DFT-HSE06 run on hexagonal Zr3CoNi2Si3 (zirconium cobalt nickel silicide) in P-62m finished: volume = 14.6 Å³ per atom